First-principles data

SiF(OSiH₃)₃ + H₃PO₄ → HF + Si(OSiH₃)₃(OP(O)(OH)₂) in aqueous solution, undissociated species, c = 1 mol/L, pure H2O as implicit solvent only
functional: LC-ωPBE-D3(BJ)/SMD//B3LYP-D4
remark: checked against only a few measurements; the continuum hydrates HF too weakly
ΔG_rxn at 25 °C: 32.9 kJ/mol

gas-phase reaction Si(iPr)4 → SiH(iPr)3 + propene
functional: r2SCAN-D4//PBE0-D3(BJ)
remark: not checked against measurements
one-step activation enthalpy at 298 K: 342.3 kJ/mol